{"formula": "CaCo2Ga", "sg": "P63/mmc, No. 194", "xc": "r2SCAN meta-GGA", "EFG Vzz (Ca) [×10²¹ V/m²]": -5.10, "calcium electric field gradient (EFG) asymmetry parameter": 0.00, "absolute value of eQV_zz/h at the calcium nucleus [MHz]": 5.04, "frequency of the uppermost Ca NQR line [MHz]": 1.08, "EFG Vzz (Co) [×10²¹ V/m²]": 1.74, "cobalt electric field gradient (EFG) asymmetry parameter": 0.00}
{"formula": "BaMg4AgZn2", "sg": "R-3m, No. 166", "xc": "r2SCAN meta-GGA", "EFG Vzz (Zn) [×10²¹ V/m²]": 0.39, "zinc electric field gradient (EFG) asymmetry parameter": 0.00, "absolute value of eQV_zz/h at the zinc nucleus [MHz]": 1.16, "frequency of the uppermost Zn NQR line [MHz]": 0.348}
{"formula": "CuAlTe2", "sg": "Pm, No. 6", "xc": "r2SCAN+rVV10", "EFG Vzz (Cu) [×10²¹ V/m²]": -2.27, "copper electric field gradient (EFG) asymmetry parameter": 0.10, "absolute value of eQV_zz/h at the copper nucleus [MHz]": 12.1, "frequency of the uppermost Cu NQR line [MHz]": 6.04, "EFG Vzz (Al) [×10²¹ V/m²]": -0.27, "aluminum electric field gradient (EFG) asymmetry parameter": 0.42}
{"formula": "YCoSn2", "sg": "P-1, No. 2", "xc": "r2SCAN meta-GGA", "EFG Vzz (Y) [×10²¹ V/m²]": 2.92, "yttrium electric field gradient (EFG) asymmetry parameter": 0.14, "EFG Vzz (Co) [×10²¹ V/m²]": -1.92, "cobalt electric field gradient (EFG) asymmetry parameter": 0.41, "absolute value of eQV_zz/h at the cobalt nucleus [MHz]": 19.5, "frequency of the uppermost Co NQR line [MHz]": 4.10}
{"formula": "Li2MnSnS4", "sg": "Pc, No. 7", "xc": "r2SCAN meta-GGA", "EFG Vzz (Mn) [×10²¹ V/m²]": -0.79, "manganese electric field gradient (EFG) asymmetry parameter": 0.27, "absolute value of eQV_zz/h at the manganese nucleus [MHz]": 6.34, "frequency of the uppermost Mn NQR line [MHz]": 1.88, "EFG Vzz (Sn) [×10²¹ V/m²]": 0.84, "tin electric field gradient (EFG) asymmetry parameter": 0.59}
{"formula": "Rb2AuSbS4", "sg": "Pbcm, No. 57", "xc": "r2SCAN+rVV10", "EFG Vzz (Sb) [×10²¹ V/m²]": -8.67, "antimony electric field gradient (EFG) asymmetry parameter": 0.42, "absolute value of eQV_zz/h at the antimony nucleus [MHz]": 114, "frequency of the uppermost Sb NQR line [MHz]": 33.1}
{"formula": "CsKGeTe3", "sg": "P-1", "xc": "r2SCAN+rVV10", "EFG Vzz (Cs) [×10²¹ V/m²]": 5.60, "cesium electric field gradient (EFG) asymmetry parameter": 0.22, "absolute value of eQV_zz/h at the cesium nucleus [MHz]": 0.464, "frequency of the uppermost Cs NQR line [MHz]": 0.099, "EFG Vzz (K) [×10²¹ V/m²]": -0.44, "potassium electric field gradient (EFG) asymmetry parameter": 0.88}
{"formula": "La2NiN3", "sg": "Immm, No. 71", "xc": "r2SCAN meta-GGA", "EFG Vzz (La) [×10²¹ V/m²]": -8.65, "lanthanum electric field gradient (EFG) asymmetry parameter": 0.57, "absolute value of eQV_zz/h at the lanthanum nucleus [MHz]": 43.1, "frequency of the uppermost La NQR line [MHz]": 8.93, "EFG Vzz (Ni) [×10²¹ V/m²]": -9.16, "nickel electric field gradient (EFG) asymmetry parameter": 0.59}
{"formula": "Sr3Cu2RhO9", "sg": "P-3m1, No. 164", "xc": "r2SCAN meta-GGA", "EFG Vzz (Cu) [×10²¹ V/m²]": -1.16, "copper electric field gradient (EFG) asymmetry parameter": 0.00, "absolute value of eQV_zz/h at the copper nucleus [MHz]": 6.15, "frequency of the uppermost Cu NQR line [MHz]": 3.08, "EFG Vzz (Rh) [×10²¹ V/m²]": -0.137, "rhodium electric field gradient (EFG) asymmetry parameter": 0.00}
{"formula": "(NH4)2Ni(SO4)2·6H2O", "sg": "P21/c, No. 14", "xc": "r2SCAN+U+rVV10", "EFG Vzz (N) [×10²¹ V/m²]": 0.51, "nitrogen electric field gradient (EFG) asymmetry parameter": 0.62, "absolute value of eQV_zz/h at the nitrogen nucleus [MHz]": 0.253, "frequency of the uppermost N NQR line [MHz]": 0.228, "EFG Vzz (Ni) [×10²¹ V/m²]": -1.17, "nickel electric field gradient (EFG) asymmetry parameter": 0.39}
{"formula": "Mg8CuAu2", "sg": "Immm, No. 71", "xc": "r2SCAN meta-GGA", "EFG Vzz (Cu) [×10²¹ V/m²]": 2.07, "copper electric field gradient (EFG) asymmetry parameter": 0.73, "absolute value of eQV_zz/h at the copper nucleus [MHz]": 11.0, "frequency of the uppermost Cu NQR line [MHz]": 5.98}
{"formula": "CaY2In", "sg": "P4/mmm, No. 123", "xc": "r2SCAN meta-GGA", "EFG Vzz (Ca) [×10²¹ V/m²]": 0.59, "calcium electric field gradient (EFG) asymmetry parameter": 0.00, "absolute value of eQV_zz/h at the calcium nucleus [MHz]": 0.581, "frequency of the uppermost Ca NQR line [MHz]": 0.124, "EFG Vzz (Y) [×10²¹ V/m²]": -3.43, "yttrium electric field gradient (EFG) asymmetry parameter": 0.24}
{"formula": "MnSb3", "sg": "Im-3", "xc": "r2SCAN+rVV10", "EFG Vzz (Mn) [×10²¹ V/m²]": 0.82, "manganese electric field gradient (EFG) asymmetry parameter": 0.37, "absolute value of eQV_zz/h at the manganese nucleus [MHz]": 6.51, "frequency of the uppermost Mn NQR line [MHz]": 1.90, "EFG Vzz (Sb) [×10²¹ V/m²]": -21.5, "antimony electric field gradient (EFG) asymmetry parameter": 0.70}
{"formula": "Sr2Ag2Sn3", "sg": "C2/m", "xc": "r2SCAN meta-GGA", "EFG Vzz (Sr) [×10²¹ V/m²]": 1.96, "strontium electric field gradient (EFG) asymmetry parameter": 0.41, "absolute value of eQV_zz/h at the strontium nucleus [MHz]": 14.4, "frequency of the uppermost Sr NQR line [MHz]": 2.37, "EFG Vzz (Ag) [×10²¹ V/m²]": -2.84, "silver electric field gradient (EFG) asymmetry parameter": 0.23}
{"formula": "GeIrO4", "sg": "Cmmm", "xc": "r2SCAN meta-GGA", "EFG Vzz (Ge) [×10²¹ V/m²]": 4.02, "germanium electric field gradient (EFG) asymmetry parameter": 0.26, "absolute value of eQV_zz/h at the germanium nucleus [MHz]": 19.1, "frequency of the uppermost Ge NQR line [MHz]": 3.16}
{"formula": "Ag2CuGaSe4", "sg": "I-4, No. 82", "xc": "r2SCAN meta-GGA", "EFG Vzz (Cu) [×10²¹ V/m²]": -0.05, "copper electric field gradient (EFG) asymmetry parameter": 0.00, "absolute value of eQV_zz/h at the copper nucleus [MHz]": 0.261, "frequency of the uppermost Cu NQR line [MHz]": 0.130, "EFG Vzz (Ga) [×10²¹ V/m²]": -0.28, "gallium electric field gradient (EFG) asymmetry parameter": 0.00}
{"formula": "Pd2VSe4", "sg": "C2/m", "xc": "r2SCAN meta-GGA", "EFG Vzz (V) [×10²¹ V/m²]": 3.38, "vanadium electric field gradient (EFG) asymmetry parameter": 0.84, "absolute value of eQV_zz/h at the vanadium nucleus [MHz]": 4.25, "frequency of the uppermost V NQR line [MHz]": 0.841}
{"formula": "Ca2ScRh5B2", "sg": "P4/mbm, No. 127", "xc": "r2SCAN meta-GGA", "EFG Vzz (Ca) [×10²¹ V/m²]": 4.59, "calcium electric field gradient (EFG) asymmetry parameter": 0.22, "absolute value of eQV_zz/h at the calcium nucleus [MHz]": 4.53, "frequency of the uppermost Ca NQR line [MHz]": 0.966, "EFG Vzz (Sc) [×10²¹ V/m²]": -0.96, "scandium electric field gradient (EFG) asymmetry parameter": 0.00}
{"formula": "K2LiTiBr6", "sg": "P21/c, No. 14", "xc": "r2SCAN+U+rVV10", "EFG Vzz (K) [×10²¹ V/m²]": 0.56, "potassium electric field gradient (EFG) asymmetry parameter": 0.77, "absolute value of eQV_zz/h at the potassium nucleus [MHz]": 0.815, "frequency of the uppermost K NQR line [MHz]": 0.446, "EFG Vzz (Li) [×10²¹ V/m²]": -0.019, "lithium electric field gradient (EFG) asymmetry parameter": 0.30}
{"formula": "Ca3RhZn3", "sg": "C2/m, No. 12", "xc": "r2SCAN meta-GGA", "EFG Vzz (Rh) [×10²¹ V/m²]": -3.42, "rhodium electric field gradient (EFG) asymmetry parameter": 0.15}
{"formula": "Sc2Rh4ZnAl", "sg": "P4/mmm, No. 123", "xc": "r2SCAN meta-GGA", "EFG Vzz (Al) [×10²¹ V/m²]": -0.11, "aluminum electric field gradient (EFG) asymmetry parameter": 0.00, "absolute value of eQV_zz/h at the aluminum nucleus [MHz]": 0.395, "frequency of the uppermost Al NQR line [MHz]": 0.118}
{"formula": "BaSrIrO4", "sg": "I4mm, No. 107", "xc": "r2SCAN meta-GGA", "EFG Vzz (Ba) [×10²¹ V/m²]": -2.46, "barium electric field gradient (EFG) asymmetry parameter": 0.00, "absolute value of eQV_zz/h at the barium nucleus [MHz]": 14.1, "frequency of the uppermost Ba NQR line [MHz]": 7.03, "EFG Vzz (Sr) [×10²¹ V/m²]": -1.44, "strontium electric field gradient (EFG) asymmetry parameter": 0.00}
{"formula": "Cs2Pb(TeO3)2", "sg": "R-3m, No. 166", "xc": "r2SCAN meta-GGA", "EFG Vzz (Cs) [×10²¹ V/m²]": -2.08, "cesium electric field gradient (EFG) asymmetry parameter": 0.00, "absolute value of eQV_zz/h at the cesium nucleus [MHz]": 0.172, "frequency of the uppermost Cs NQR line [MHz]": 0.037, "EFG Vzz (Pb) [×10²¹ V/m²]": -1.27, "lead electric field gradient (EFG) asymmetry parameter": 0.00}
{"formula": "K2PrBr5", "sg": "Pnma, No. 62", "xc": "r2SCAN+rVV10", "EFG Vzz (K) [×10²¹ V/m²]": 0.73, "potassium electric field gradient (EFG) asymmetry parameter": 0.96, "absolute value of eQV_zz/h at the potassium nucleus [MHz]": 1.07, "frequency of the uppermost K NQR line [MHz]": 0.612}